Calculated properties

* platinum ditelluride, two-dimensional crystal: DFT-PBEsol conduction band minimum below the vacuum level 4.1 eV
* titanium disulfide, two-dimensional crystal, constrained to the TiSe2 lattice: RPBE conduction band minimum below the vacuum level 5.6 eV
* Ge2SbScSe5, two-dimensional crystal, biaxial in-plane strain ε = +2%: WC (remark: doubtful) conduction band minimum below the vacuum level 4.6 eV
* WMo3SSe7, two-dimensional crystal: DFT-r2SCAN (remark: doubtful) conduction band minimum below the vacuum level 4.1 eV
* Ga4Se3S, two-dimensional crystal: DFT-PBE (remark: doubtful) conduction band minimum below the vacuum level 3.9 eV
* In3GaSe4, two-dimensional crystal, biaxial in-plane strain ε = +2%: HSE06@PBE conduction band minimum below the vacuum level 4.2 eV
* ZnGeSe2, sheet: DFT-PBEsol (remark: doubtful) conduction band minimum below the vacuum level 5.3 eV
* GeCrTe3, two-dimensional crystal: DFT (LDA) conduction band minimum below the vacuum level 4.9 eV
* Hf2Sn2TeS3Se4, two-dimensional crystal: DFT-r2SCAN conduction band minimum below the vacuum level 5.8 eV
* MoSSe, two-dimensional crystal, biaxial in-plane strain ε = +2%: DFT (LDA) conduction band minimum below the vacuum level 4.3 eV
* Bi2Te2S, sheet: PBE0@PBE conduction band minimum below the vacuum level 4.1 eV
* InB2N3, sheet: DFT (LDA) conduction band minimum below the vacuum level 2.2 eV